Calculated properties

compound; case; theory; strain energy [meV per atom]; applied uniaxial stress (σ > 0 for tension) [GPa]
monoclinic rubidium tantalate; under uniaxial strain of +3.6% in the [010] direction; PBEsol; 8.088; 4.451